First-principles data

RPBE//r2SCAN+rVV10 predicts that the removal of one surface atom as SiCl2(g) on Si(100)-(2×1), with one H on each dimer atom, after adsorbing 2.5 HCl per nm² (1.18 nm² cell) (remark: not checked against measurements; a rebuilt layer, which a real surface needn't reach; an upper bound) has a removal energy (at the easiest site found, with any ligands taken from the surface) of 1.24 eV.

r2SCAN+rVV10 predicts that the removal of one surface atom as AlF3(g) on rearranged configuration of F-bearing a-Al<sub>2</sub>O<sub>3</sub> after F-for-O substitution (3.6 O nm⁻², 2 F per O) (1.11 nm² cell) (remark: not checked against measurements; a rebuilt layer, which a real surface needn't reach; an upper bound; one patch of a glass that a learned potential made) has a removal energy (at the easiest site found, with any ligands taken from the surface) of 3.34 eV.

r2SCAN+rVV10 gives the removal of one surface atom as H2O(g) on HCl-adsorbed rutile TiO<sub>2</sub>(110) (surface density 1.7 HCl nm⁻², no preadsorbed species) (1.15 nm² cell) (remark: not checked against measurements; an upper bound; sensitive to the slab's thickness) a removal energy (at the easiest site found, with any ligands taken from the surface) of 3.00 eV.

RPBE//r2SCAN+rVV10 gives the removal of one surface atom as SiF4(g) on rearranged form of bare β-Si3N4(0001), after replacing 4.0 N per nm² by 3 F each (1.50 nm² cell) (remark: not checked against measurements; a rebuilt layer, which a real surface needn't reach; an upper bound) a removal energy (at the easiest site found, with any ligands taken from the surface) of 4.19 eV.

rev-vdW-DF2//r2SCAN+rVV10 predicts that the removal of one surface atom as SiCl3(g) on Si<sub>0.5</sub>Ge<sub>0.5</sub>(100)-(2×1), one H per dimer atom, with 2.4 HCl nm⁻² adsorbed (1.23 nm² cell) (remark: not checked against measurements; a rebuilt layer, which a real surface needn't reach; an upper bound; one random arrangement of the alloy) has a removal energy (at the easiest site found, with any ligands taken from the surface) of 2.95 eV.

rev-vdW-DF2//r2SCAN+rVV10 gives the removal of one surface atom as H2O(g) on H/β-Ga<sub>2</sub>O<sub>3</sub>(010) (reconstructed, no other adsorbates, H coverage 14.6 nm⁻²) (1.37 nm² cell) (remark: not checked against measurements; a rebuilt layer, which a real surface needn't reach; an upper bound) a removal energy (at the easiest site found, with any ligands taken from the surface) of 0.56 eV.

HSE06//r2SCAN+rVV10 gives the removal of one surface atom as SiCl4(g) on OH-terminated 4H-SiC(0001) (one OH per surface Si) with 6.1 OH/nm² replaced by Cl (0.98 nm² cell) (remark: not checked against measurements; an upper bound; on the hexagonally stacked one of this polytype's two terraces; the starting surface has a lower form) a removal energy (at the easiest site found, with any ligands taken from the surface) of 7.05 eV.

RPBE//r2SCAN+rVV10 predicts that the removal of one surface atom as GeF2(g) on initially clean Ge(100)-p(2×2) with buckled dimers after adsorption of 12.5 F atoms per nm² (1.28 nm² cell) (remark: not checked against measurements; a rebuilt layer, which a real surface needn't reach; an upper bound) has a removal energy (at the easiest site found, with any ligands taken from the surface) of -0.02 eV.

r2SCAN+rVV10 predicts that the removal of one surface atom as HfBr4(g) on amorphous HfO<sub>2</sub> surface with a starting OH density of 6.7 nm⁻², of which 5.0 nm⁻² has been replaced by bromine (1.20 nm² cell) (remark: not checked against measurements; a rebuilt layer, which a real surface needn't reach; an upper bound; one patch of a glass that a learned potential made) has a removal energy (at the easiest site found, with any ligands taken from the surface) of 6.95 eV.

rev-vdW-DF2//r2SCAN+rVV10 gives the removal of one surface atom as W(g) on initially bare W(110), after adsorbing 14.2 H per nm² (0.85 nm² cell) (remark: not checked against measurements; an upper bound) a removal energy (at the easiest site found, with any ligands taken from the surface) of 10.02 eV.

RPBE//r2SCAN+rVV10 gives the removal of one surface atom as ZnCl2(g) on wurtzite ZnO(0001) hydroxylated with 5.6 bridging OH per nm², after adsorption of 7.4 HCl per nm² (1.08 nm² cell) (remark: not checked against measurements; a rebuilt layer, which a real surface needn't reach; an upper bound; the polar slab has an unscreened field) a removal energy (at the easiest site found, with any ligands taken from the surface) of 0.98 eV.

r2SCAN+rVV10 gives the removal of one surface atom as Mo(g) on initially bare Mo(100), after adsorbing 7.6 S per nm² (0.79 nm² cell) (remark: not checked against measurements; an upper bound; r2SCAN+rVV10's magnetism here may be an artefact) a removal energy (at the easiest site found, with any ligands taken from the surface) of 5.96 eV.